Simulation summary

Q: What does rev-vdW-DF2 give for the reaction CH2CHCHCH2* + O* → CH2CHCHCH* + OH* on the Ir(100) surface (remark: this method missed its lab check)?
A: The activation barrier with respect to the separately adsorbed reactants is 0.95 eV.